Calculated properties

We ran TASK on the point defect Hg_Ga in Zr2Pt2GaBi [I-42d] (1 out of 4) and found that its calculated widest gap in the density of states around E_F is 1.096 eV and its calculated highest occupied to lowest unoccupied eigenvalue gap is 0.000 eV. We ran PBEsol on the point defect Zr_Nb in defect pyrochlore potassium niobate (1 out of 8) and found that its calculated widest gap in the density of states around E_F is 3.270 eV and its calculated highest occupied to lowest unoccupied eigenvalue gap is 0.000 eV. When Rb2AgBr3 [Pnma] is calculated with LDA, the calculated widest gap in the density of states around E_F is 2.645 eV and the calculated highest occupied to lowest unoccupied eigenvalue gap is 2.645 eV. We ran DD-RSH-CAM on BaSr2Sc2O6 [I4/mmm] and found that its calculated widest gap in the density of states around E_F is 4.769 eV and its calculated highest occupied to lowest unoccupied eigenvalue gap is 4.769 eV. When the point defect Te_Se (next to 2 Cu and 3 Sc) in ScCuSe2 [P2/m] (1 out of 16) is calculated with HSE06, the calculated widest gap in the density of states around E_F is 0.996 eV and the calculated highest occupied to lowest unoccupied eigenvalue gap is 0.996 eV. When the point defect S_O (next to 2 Al and 2 Mg) in magnesium aluminate (MgAl2O4) [Cmcm] (1 out of 40) is calculated with PBEsol, the calculated widest gap in the density of states around E_F is 3.739 eV and the calculated highest occupied to lowest unoccupied eigenvalue gap is 3.739 eV. We ran MS0 on the point defect Bi_Hg in montroydite (mercuric oxide) (doped with 12.5% bismuth) and found that its calculated widest gap in the density of states around E_F is 1.037 eV and its calculated highest occupied to lowest unoccupied eigenvalue gap is 0.000 eV. Experimentally, undoped HgO (montroydite, Pnma) has a band gap of 1.9 eV. When MgZn2Se2Te [P3m1] is calculated with PBEsol, the calculated widest gap in the density of states around E_F is 0.358 eV and the calculated highest occupied to lowest unoccupied eigenvalue gap is 0.358 eV.